First-principles data

A sheet of InGaTe2 (two layers, turned 180°, Te over Ga) was studied in HSE06@PBE (remark: doubtful), where its electron affinity equals 3.87 eV.